First-principles data

cubic BP, argon at an interstitial site (Ar_i) by r2SCAN meta-GGA → Q_Bader(Ar), q = +1 -0.19 e, Q_Bader(Ar), q = 0 -0.12 e